DFT results

crystal & system & functional & remark & d$_{min}$(P–N) at the defect [Å] \\
\hline
beta-silicon nitride & Hf–P defect pair (Hf$_{Si}$–P$_{Si}$), q = -1, point group C1, approximately Cs & PBEsol at r²SCAN's lattice & the structure may be metastable in r2SCAN & 1.626 \\